{"formula": "lead fluoride PbF4", "sg": "I4/mmm, No. 139", "xc": "r2SCAN meta-GGA", "crystal density [g cm⁻³]": 6.41, "formation energy with respect to competing phases [meV per atom]": 20, "cohesive energy per atom [eV atom⁻¹]": 3.30, "experiment": "density 6.7 g/cm³, cohesive energy 3.02 eV per atom (heats of formation)"}
{"formula": "copper tungsten oxide Cu2WO6", "sg": "P2_1, No. 4", "xc": "r2SCAN meta-GGA", "crystal density [g cm⁻³]": 6.67, "formation energy with respect to competing phases [meV per atom]": 51, "cohesive energy per atom [eV atom⁻¹]": 4.97}
{"formula": "ZnSnSe2", "sg": "Pmn21", "xc": "r2SCAN+rVV10", "crystal density [g cm⁻³]": 5.66, "formation energy with respect to competing phases [meV per atom]": 26, "cohesive energy per atom [eV atom⁻¹]": 3.27}
{"formula": "barium boride BaB8", "sg": "P4/mmm, No. 123", "xc": "r2SCAN meta-GGA", "crystal density [g cm⁻³]": 3.67, "cohesive energy per atom [eV atom⁻¹]": 6.01, "DOS at the Fermi level [per eV per atom]": 0.105}
{"formula": "copper titanium sulfide Cu2TiS3", "sg": "Cc, No. 9", "case": "spin polarization neglected", "xc": "r2SCAN+rVV10", "crystal density [g cm⁻³]": 4.09, "cohesive energy per atom [eV atom⁻¹]": 4.61}
{"formula": "ordered Sn0.5Ge0.5", "sg": "Pnnm, No. 58", "xc": "r2SCAN meta-GGA", "crystal density [g cm⁻³]": 5.52, "formation energy with respect to competing phases [meV per atom]": 30, "cohesive energy per atom [eV atom⁻¹]": 3.54, "DOS at the Fermi level [per eV per atom]": 0.01}
{"formula": "lanthanum tungsten arsenide LaW2As5", "sg": "P2_1/m, No. 11", "xc": "r2SCAN+rVV10", "crystal density [g cm⁻³]": 8.54, "formation energy with respect to competing phases [meV per atom]": 186, "cohesive energy per atom [eV atom⁻¹]": 4.90, "DOS at the Fermi level [per eV per atom]": 0.34}
{"formula": "aluminum rhodium oxide Al2RhO5", "sg": "C2/c, No. 15", "xc": "r2SCAN meta-GGA", "crystal density [g cm⁻³]": 5.20, "formation energy with respect to competing phases [meV per atom]": 70, "cohesive energy per atom [eV atom⁻¹]": 5.71}